First-principles data

DFT (PBE) gives HfSiC2 (space group No. 160) an E_f of -0.06 eV atom⁻¹.